DFT results

Pb2ZrRuO6 [C2/m] by MS2 -> net moment 0.20 μB/atom
Ga5Al5C6As2 [P3m1], +1% biaxial strain in the (0001) plane by DFT (PBEsol) -> strain normal to the (0001) plane -0.439 %
rock-salt VN [Fm-3m], on the lattice of VC by PW91 -> density of states within about 0.2 eV of the Fermi level 0.905 states/eV per atom, mean Fermi velocity 4.107 10⁵ m/s, largest spin moment on one atom 0.000 μB
ordered Cs0.5Li0.5Cl0.5Br0.5 [R3m, No. 160], P = 0.5 GPa by DFT (PBE) -> volume 30.2 Å³/atom
TaAlCa2O6 [P4/mmm, No. 123] by DFT (PBEsol) -> mean electron mass 0.40 m_e
Na2FCl [P4/mmm] by HSE06@PBE -> calculated band gap 6.96 eV
CaIn2 [Fd-3m] by r2SCAN meta-GGA -> lowest optical phonon at the zone centre (negative if imaginary) 39.72 cm⁻¹
Al2NiCo [P4/mmm, No. 123] by DFT (PBEsol) (remark: without LO-TO splitting) -> top optical phonon 387 cm-1
Cu3Au-type Pb3Na by PET-OMat-S (machine-learned potential) -> lowest optical phonon at the zone centre (negative if imaginary) 28.66 cm⁻¹
NbZr2HfO8 [I-4, No. 82] by MACE-MPA-0 (machine-learned potential) -> volume 11.5 Å³/atom
ordered W0.5Mo0.5Te2 [P-6m2, No. 187], +3% (0001) biaxial strain by GW (G₀W₀@LDA) -> calculated band gap 0.73 eV
Ho2O2S [P-3m1] by DFT-LDA -> net moment 1.60 μB/atom
ordered NiGe0.25Si0.75 [R3, No. 146] by DFT-LDA -> lattice constant a 6.311 Å, lattice constant c 7.833 Å, density 7.221 g/cm³, mean distance to the nearest neighbour 2.343 Å
ordered GaP0.6As0.4 [Cm, No. 8] by GFN1-xTB (tight binding) -> elastic Debye temperature 332.9 K
MgZn2Se3 [Imm2], +1.5% uniaxial strain along [001] by r2SCAN meta-GGA -> lattice constant a 4.041 Å, lattice constant b 12.14 Å, lattice constant c 5.855 Å, density 4.531 g/cm³, mean distance to the nearest neighbour 2.474 Å, shortest distance from Se to its first shell of neighbours 2.459 Å
AlB5N6 [P-62m, No. 189], uniaxial strain ∥ [1-100]: -1.5% by GFN1-xTB (tight binding) -> energy relative to the unstrained cell 4.005 meV/atom, uniaxial stress, positive in tension -8.396 GPa